{"compound": "TlKIn2O2 (thallium potassium indium oxide)", "space_group": "#8", "method": "WC", "remark": "doubtful: it includes the strain energy of another functional's geometry", "formation energy per atom [eV/atom]": -0.90}